Computed values

r2SCAN predicts that Al6CuLa in #123 has a G of 47.7 GPa, an elastic modulus (E) of 120 GPa, a lateral contraction ratio ν of 0.26, a calculated density of 3.94 g/cm^3, a bulk modulus B of 80.9 GPa and a universal anisotropy factor AU of 0.32.

r2SCAN predicts that K3RbCs2F6 in #12 has an effective electron mass at 20° to the [10−1] direction of 0.53 m_e and a me* perpendicular to that axis of 0.46 m_e.

r2SCAN predicts that Ta3NbV8 in P3m1 has a DOS(EF) of 0.80 per eV per atom.

r2SCAN predicts that Ga7IrCa2 in #115 has a per-atom electron population of the occupied Ir(5d) states of 8.2, a normalized first moment of the occupied Ir 5d projected density of states about EF of -2.46 eV, a per-atom electron population of the occupied Ga(4s) states of 1.1, a normalized first moment of the occupied Ga 4s projected density of states about EF of -7.00 eV, a per-atom electron population of the occupied Ga(4p) states of 2.3 and a normalized first moment of the occupied Ga 4p projected density of states about EF of -3.63 eV.

r2SCAN gives Mn5SiB2 in #140 an average Bader charge of Mn of 0.47 e, an average Bader charge of Si of -0.67 e and an average Bader charge of B of -0.84 e.

r2SCAN with spin–orbit coupling predicts that β-TaON has a SOC-corrected r2SCAN band gap of 2.33 eV. As measured, it has a band gap of 2.29 eV.

r2SCAN+U predicts that K3MnO3 in P21/c has a separation of the two highest valence bands in the VBM spin channel of 0.00 eV.

r2SCAN predicts that LiBaLaS3 in Pnma has a per-atom electron population of the occupied Ba(5p) states of 6.0, an occupied Ba 5p band centre relative to the VBM of -11.95 eV, a per-atom electron population of the occupied La(5d) states of 1.7, a per-atom electron population of the occupied La(4f) states of 0.2, an occupied La 4f band centre relative to the VBM of -1.03 eV and a per-atom electron population of the occupied S(3p) states of 5.1.

r2SCAN predicts that LaAu5Ga3 in Cmcm has a width of the photon-energy range with hyperbolic dispersion of 0.00 eV and a mean interband ε″ (800–2500 nm) of 50.

r2SCAN+rVV10 predicts that Cs3AsS4 in I-43m has an electron effective mass m* of 1.10 m_e.

r2SCAN predicts that Al3ZnIr2Ca2 in #8 has an E_form of -0.67 eV/atom.

r2SCAN+rVV10 predicts that SmSI in R-3m has an in-plane electron effective mass m*ab of 1.0 m_e and a conduction-band effective mass along c of 9.1 m_e.

r2SCAN predicts that PtZr3N in #63 has a per-atom electron population of the occupied Zr(4d) states of 2.8, a normalized first moment of the occupied Zr 4d projected density of states about EF of -2.47 eV, a per-atom electron population of the occupied Pt(5d) states of 8.8, a normalized first moment of the occupied Pt 5d projected density of states about EF of -4.06 eV, a per-atom electron population of the occupied N(2p) states of 4.1 and a normalized first moment of the occupied N 2p projected density of states about EF of -4.78 eV.

r2SCAN gives ZnCuRhBa in #160 a Fermi-level DOS projected onto Ba 5d orbitals (per eV per Ba atom) of 0.51, a Fermi-level DOS projected onto Rh 4d orbitals (per eV per Rh atom) of 0.58, a Fermi-level DOS projected onto Cu 3d orbitals (per eV per Cu atom) of 0.11 and a Fermi-level DOS projected onto Zn 3d orbitals (per eV per Zn atom) of 0.016.

r2SCAN+rVV10 predicts that PtHg2Rb2Br8 in #12 has a Pt–Br nearest-neighbor distance of 2.44 Å, a Hg–Br nearest-neighbor distance of 2.48 Å and a Rb–Br nearest-neighbor distance of 3.47 Å.

r2SCAN gives Al3Pt2Ca in #191 a Fermi-level DOS projected onto Ca 3d orbitals (per eV per Ca atom) of 0.42, a Fermi-level DOS projected onto Pt 5d orbitals (per eV per Pt atom) of 0.20 and a Fermi-level DOS projected onto Al 3p orbitals (per eV per Al atom) of 0.37.

r2SCAN predicts that Zn2Sc6CO in #225 has a K0 of 104 GPa.

r2SCAN gives SrRhGa4 in Pmma a CIE L* of 81, an a* of 0.00, a b* of 0.00 and a CIELAB chroma C* of 1.

r2SCAN predicts that the Mössbauer hyperfine parameters of 119Sn in Sn4Ir3MgLa2 in #115 has a mean isomer shift δ with respect to CaSnO3 or SnO2 of 1.59 mm/s.

r2SCAN gives CuRhHf in #63 a second-order elastic constant C44 of 47.4 GPa, a second-order elastic constant C55 of 85.3 GPa and a second-order elastic constant C66 of 54.7 GPa.

r2SCAN predicts that SnNb4Ta3 in #123 has a σ_abs/V for a small spherical nanoparticle in water at λ = 400–700 nm of 14 μm²/μm³ and a σ_abs/V for a small spherical nanoparticle in water at λ = 700–1350 nm of 4.0 μm²/μm³.

r2SCAN predicts that RuHfSi in #189 has a real part of the dielectric function at 633 nm of 13 and an ε″(633 nm) of 22.

r2SCAN gives Al4FeSc2Si2 in #139 a K0 of 103 GPa.

r2SCAN gives Ga8ZnAg6 in #148 a σ_abs/V for a small spherical nanoparticle in water at λ = 400–700 nm of 8.6 μm²/μm³ and a σ_abs/V for a small spherical nanoparticle in water at λ = 700–1350 nm of 2.4 μm²/μm³.